Computed values

According to hybrid DFT (HSE06), a neutral vacant S site in a sheet of Al₂SeS (36-atom supercell) has a calculated widest band gap in the vicinity of the Fermi level of 1.891 eV and a calculated E_LUMO − E_HOMO of 1.891 eV.
At the DFT-PBEsol level, a substitutional Ti impurity at the In site in CsRbLiInCl₆ (space group F-43m) (1 out of 4) shows a lattice constant a of 10.11 angstrom, a ⟨d⟩ from the doped site to its 6 NNs of 2.416 angstrom and a relative variation of the volume per atom of -1.340 %.